{"compound": "bare Cu(111) versus amorphous Si2N2O with 1.7 NH2, 3.4 OH and 3.4 NH per nm²", "system": "initial uptake of tetrakis(ethylmethylamido)hafnium with no inhibitor, 10 Pa precursor partial pressure", "method": "transition-state theory on optB88-vdW//r2SCAN+rVV10 (no better than guessing on published processes)", "remark": "r2SCAN+rVV10 missed its lab check on sticking probabilities; first steps on ideal surfaces, not a film's selectivity; one patch of a glass that a learned potential made; the slab has a lower form; this approach missed its lab check on selectivity; uptake on Cu(111) may be too high; uptake on Si2N2O may be too high", "log10 of the relative uptake rate on Cu(111) versus Si2N2O at 150 °C": 0.0, "log10 of the relative uptake rate on Cu(111) versus Si2N2O at 250 °C": 0.0, "log10 of the relative uptake rate on Cu(111) versus Si2N2O at 350 °C": -0.3}